Computed values

crystal  symmetry  functional  magnetization M [Bohr magnetons per atom]
SnTcBr6  C2/m  r2SCAN+rVV10  0.00
TiVBi  I4/mmm  r2SCAN+rVV10  0.00
HfVTe4  P2/m  r2SCAN+rVV10  0.25
SrCa7Mn6Fe2O24  Amm2  r2SCAN+U  0.35
NaCu3F7  C2/c  r2SCAN+U  0.00
Rh2AsO6  P4_2/mnm  r²SCAN  0.11
BaAgCrTe3  P21/m  r2SCAN+rVV10  0.00
Li3Mn3VS8  R-3m  r²SCAN  0.87
Ce2PoO2  I4/mmm  r²SCAN  0.40
Sc3CoGa  Fmmm  r²SCAN  0.00
YMnFe4  F-43m  r²SCAN  2.23
C24H12Cl4FeO10S8  C2/m  r2SCAN+rVV10  0.07
Sr5Si3F  I4/mcm  r²SCAN  0.11
Fe5Pt6Cu  Cmmm  r²SCAN  1.57
GdNi9In2  P4/mbm  r²SCAN  0.00
TiTaFe4  F-43m  r²SCAN  1.20
Na2TlPuI6  R3  r2SCAN+rVV10  0.50
Cu2NiIrO6  P1  r2SCAN+U  0.00
orthorhombic perovskite CaCoO3  Pnma  r2SCAN+U  0.00
C10H8N4O6V  P2_1  r2SCAN+rVV10  0.03
Ca2CuRuO6  C2  r2SCAN+U  0.10
RbGdSiSe4  P2_1  r2SCAN+rVV10  0.00
Sc4TiIn5  P4/mmm  r²SCAN  0.00
CaMn(SO4)2  C2/m  r2SCAN+U  0.00
SrMnGa2Ge  P4/mmm  r²SCAN  0.00
Ba7Sr8  P4_2/mnm  r²SCAN  0.00
Sr2HfNbO6  P4/mmm  r²SCAN  0.00
Ti5Cr  Cmmm  r²SCAN  0.00
Fe4OF7  Cm  r2SCAN+U  0.58
NiRu2Ir3  C2/m  r²SCAN  0.00
ordered Co3Ge0.5Si0.5  P4/mmm  r²SCAN  1.26
SrCoI4  I41/amd  r2SCAN+U+rVV10  0.00